Formula	Method	Remark	Calculated E<sub>Tauc</sub> [eV]	Refractive index at 633 nm
amorphous Si<sub>0.52</sub>Al<sub>0.28</sub>B<sub>0.2</sub>O<sub>1.76</sub>	r2SCAN with HSE06's shift	a learned potential made the glass	6.98	1.522